Calculated properties

| Compound | Space group | System | Theory | Remark | Result |
|---|---|---|---|---|---|
| Ca2Al2Sn2O9 | Pbcn | - | r²SCAN | - | density 4.64 g/cm³; energy above competing phases -18 meV/atom; cohesive energy 5.68 eV/atom |
| Gd2Mo4O15 | P-1, no. 2 | - | r2SCAN+U | - | formation energy -2.47 eV per atom |
| K2CuNbS4 | Fddd, no. 70 | - | r2SCAN+rVV10 | - | density 2.94 g/cm³; energy above competing phases -5 meV/atom; cohesive energy 4.36 eV/atom |
| Na2Se2O7 | P-1, no. 2 | temperature: 300 | Boltzmann equation in PET-MAD, on a structure that the potential relaxed and DFT didn't | - | mean lattice thermal conductivity at 300 K by the Boltzmann equation in a learned potential 0.98 W/(m K); lattice thermal conductivity in its best direction at 300 K by the Boltzmann equation in a learned potential 1.14 W/(m K); lattice thermal conductivity in its worst direction at 300 K by the Boltzmann equation in a learned potential 0.76 W/(m K); ratio of the best direction's lattice thermal conductivity to the worst's at 300 K by the Boltzmann equation in a learned potential 1.50; mean lattice thermal conductivity with one isotope of each element at 300 K by the Boltzmann equation in a learned potential 0.98 W/(m K); mean width of the phonons, as a share of their frequency, at 300 K by the Boltzmann equation in a learned potential 6.90 % |
| Ba4Ga3Si | Amm2, no. 38 | spin-orbit: if heavy | r²SCAN | - | resistivity at 300 K of a square wire 8 nm wide in r2SCAN, with any correction for spin-orbit coupling 267.9 μΩ cm |
| orthorhombic ZnSiN2 | Pna21 | - | an optimally tuned hybrid (PBE-based) | - | tuned share of exact exchange at short range 25.9 %; spread of the Wannier function that it's tuned on 1.35 Å² |
| ZnV4(PO4)6 | P-1, no. 2 | temperature: 300, mass of: Zn, mass: 7.0 | Boltzmann equation in r2SCAN+U, with Zn's mass set to 7 | without scattering by spins | mean lattice thermal conductivity at 300 K by the Boltzmann equation in r2SCAN+U, with one element's mass changed 1.82 W/(m K); lattice thermal conductivity in its best direction at 300 K by the Boltzmann equation in r2SCAN+U, with one element's mass changed 2.14 W/(m K); lattice thermal conductivity in its worst direction at 300 K by the Boltzmann equation in r2SCAN+U, with one element's mass changed 1.41 W/(m K); ratio of the best direction's lattice thermal conductivity to the worst's at 300 K by the Boltzmann equation in r2SCAN+U, with one element's mass changed 1.52; mean lattice thermal conductivity with one isotope of each element at 300 K by the Boltzmann equation in r2SCAN+U, with one element's mass changed 1.82 W/(m K); lattice thermal conductivity along a at 300 K by the Boltzmann equation in r2SCAN+U, with one element's mass changed 1.92 W/(m K) |
| LiGe2N3 | Cmc2_1, no. 36 | - | r²SCAN | - | bulk modulus 136 GPa |